Task: estimate the WC result for lead zirconate titanate 50/50 (Pb2ZrTiO6) (Pmm2, no. 25) (+0.8% biaxial strain in the (001) plane) (remark: doubtful).
Answer: directional harmonic mean hole mass ⟨1/m_h*⟩⁻¹ 0.525 m0

Task: estimate the PET-MAD-S 1.6+D3(BJ) (machine-learned potential) result for Hf2SSe3 (P-3m1, no. 164) (P-3m1 order with 12% unlike pairs).
Answer: ΔH_f -1.63 eV/atom

Task: estimate the PBE0@PBE result for petedunnite (ZnCaSi2O6) (C2/c, no. 15) (+0.75% shear strain between [100] and [010]).
Answer: calculated E_g 7.11 eV

Task: estimate the PBEsol result for SnCd4SeTe4 (Cm) (on the lattice of SnGe4SeTe4).
Answer: density of states N(E) averaged over approximately E_F ± 0.2 eV 0.170 states/eV per atom